We ran DFT (PBEsol) on Mn2CoSn3 in Cmmm and found that its min. optical phonon freq. at Γ (imag. as negative) is 90.27 1/cm.

We ran DFT (PBEsol) on Cu2InAlSe4 in I-4 (+1.5% biaxial strain in the (001) plane) and found that its min. optical phonon freq. at Γ (imag. as negative) is 57.81 1/cm.

As measured, unstrained CaO (NaCl type, Fm-3m) has a refractive index of 1.84 (average over various wavelengths). As measured, unstrained CaO (rock-salt, Fm-3m) has an electronic permittivity of 3.3. When CaO in P63/mmc (-0.75% biaxial strain in the (0001) plane) is calculated with r²SCAN+D4, the min. optical phonon freq. at Γ (imag. as negative) is 190.2 1/cm, the average high-frequency dielectric constant is 3.603, the isotropically averaged refractive index n(λ → ∞) is 1.898 and the ne − no is 0.043.

When K₂MnCl₄Br₂ in I4/mmm (+2.4% isotropic strain within the (001) plane) is calculated with hybrid DFT (HSE06), the min. optical phonon freq. at Γ (imag. as negative) is -29.51 1/cm.

We ran hybrid DFT (HSE06) on 4H-Ag in P63/mmc (-1% biaxial strain in the (0001) plane) and found that its min. optical phonon freq. at Γ (imag. as negative) is 42.82 1/cm.

When Ga₇P₃As₂Sb₂ in R3m (+3.6% shear deformation between [112̄0] and [0001]) is calculated with DFT (r2SCAN), the min. optical phonon freq. at Γ (imag. as negative) is 32.82 1/cm.

When RbSiH2 in C2 is calculated with r²SCAN+D3(BJ)-ATM, the min. optical phonon freq. at Γ (imag. as negative) is 59.14 1/cm, the average high-frequency dielectric constant is 3.239 and the isotropically averaged refractive index n(λ → ∞) is 1.800.

When PdNi₂Al in P4/mmm (external pressure of 5 GPa) is calculated with DFT (r2SCAN), the min. optical phonon freq. at Γ (imag. as negative) is 164.8 1/cm.

We ran hybrid DFT (HSE06) on HfCu₂ in P6/mmm and found that its min. optical phonon freq. at Γ (imag. as negative) is 112.8 1/cm.

When gallium orthovanadate (GaVO₄) in P2/c (fixed InVO₄ cell) is calculated with DFT (r2SCAN), the min. optical phonon freq. at Γ (imag. as negative) is -76.36 1/cm, the average high-frequency dielectric constant is 6.492 and the isotropically averaged refractive index n(λ → ∞) is 2.548.

When CsKRbIrH₆ in F4̄3m is calculated with DFT (PBEsol), the min. optical phonon freq. at Γ (imag. as negative) is 78.64 1/cm, the average high-frequency dielectric constant is 3.639, the isotropically averaged refractive index n(λ → ∞) is 1.907 and the ne − no is 0.000.

We ran DFT (PBEsol) on Ba₂IrO₄ in I4/mmm (-1% isotropic strain within the (110) plane) and found that its min. optical phonon freq. at Γ (imag. as negative) is 94.36 1/cm.

When LaCoNiAs₂ in I4̄m2 (-1% [001] uniaxial strain) is calculated with DFT (r2SCAN) (remark: doubtful: it relaxed to a cell whose proportions differ from the given one's by over 8%), the min. optical phonon freq. at Γ (imag. as negative) is 107.4 1/cm.

We ran DFT (PBEsol) on magnesium gallium selenide (MgGa₂Se₄) in I4̄2m and found that its min. optical phonon freq. at Γ (imag. as negative) is 76.94 1/cm.

We ran DFT (r2SCAN) on AgGaSSe in I2₁2₁2₁ and found that its min. optical phonon freq. at Γ (imag. as negative) is 14.76 1/cm.

We ran DFT-LDA on CdZnSi2SbP3 in P1 and found that its min. optical phonon freq. at Γ (imag. as negative) is 67.84 1/cm.

We ran SevenNet-0 (machine-learned potential) on RbGaC₂O₆ in R3̄ and found that its min. optical phonon freq. at Γ (imag. as negative) is 66.86 1/cm.

When SnPt2S4Se2 in P3m1 (+1.5% uniaxial strain along [1-100]) is calculated with r²SCAN+D3(BJ), the min. optical phonon freq. at Γ (imag. as negative) is 23.90 1/cm.

When CuIn₂AsSe₂ in I4̄m2 (+3% isotropic strain within the (001) plane) is calculated with DFT (r2SCAN), the min. optical phonon freq. at Γ (imag. as negative) is 46.94 1/cm.

When Zr2SSeTe2 in P3m1 (-0.8% uniaxial strain along [11-20]) is calculated with rVV10, the min. optical phonon freq. at Γ (imag. as negative) is 18.95 1/cm.

When Ga2AlP2As in P-3m1 (on the lattice of In2AlP2As) is calculated with DFT (PBEsol), the min. optical phonon freq. at Γ (imag. as negative) is -57.05 1/cm.

When VRh3 in Pm-3m (-1.5% uniaxial strain along [111]) is calculated with DFT (r2SCAN), the min. optical phonon freq. at Γ (imag. as negative) is 124.7 1/cm.

When Cs2HfCl4Br2 in C2/m is calculated with DFT (r2SCAN), the min. optical phonon freq. at Γ (imag. as negative) is 34.80 1/cm, the average high-frequency dielectric constant is 2.958 and the isotropically averaged refractive index n(λ → ∞) is 1.720.

We ran revPBE0 on K₂NaInF₆ in I4/m and found that its min. optical phonon freq. at Γ (imag. as negative) is -33.79 1/cm.

We ran PET-OMat-S (machine-learned potential) on HgBeZn₂S₄ in R3m and found that its min. optical phonon freq. at Γ (imag. as negative) is 30.10 1/cm, its average lattice thermal conductivity at 300 K is 2.222 W/m-K, its lattice thermal conductivity κ⊥ (normal to c) at 300 K is 2.976 W/m-K, its phonon thermal conductivity along the c-axis at 300 K is 0.715 W/m-K and its average κL at 300 K (isotopically pure) is 2.287 W/m-K.

We ran PET-OMat-S+D3(BJ) (machine-learned potential) on Cd₄Zn₃S₅Te₂ in R3m (-0.5% isotropic strain within the (0001) plane) and found that its min. optical phonon freq. at Γ (imag. as negative) is 16.02 1/cm.

We ran PET-MAD-S 1.6 (machine-learned potential) on In₄NP₂As in R3m (external pressure of 6 GPa) and found that its min. optical phonon freq. at Γ (imag. as negative) is 30.76 1/cm.

We ran PBE0+SOC on Ag₂Ga₂SeSTe₂ in C2 and found that its min. optical phonon freq. at Γ (imag. as negative) is 29.29 1/cm.

When BaSm₂O₃ in P3̄m1 is calculated with MACE-MPA-0 (machine-learned potential), the min. optical phonon freq. at Γ (imag. as negative) is 71.14 1/cm.

When Ag₂CuGeTe₄ in I4̄2m is calculated with DFT (PBEsol), the min. optical phonon freq. at Γ (imag. as negative) is 45.55 1/cm.

We ran MACE-MPA-0 (machine-learned potential) on AuGe in P63/mmc and found that its min. optical phonon freq. at Γ (imag. as negative) is 32.70 1/cm.

We ran DFT (PBEsol) on TiAlSe in P4/nmm (fixed ZrAlSe cell) and found that its min. optical phonon freq. at Γ (imag. as negative) is 63.21 1/cm.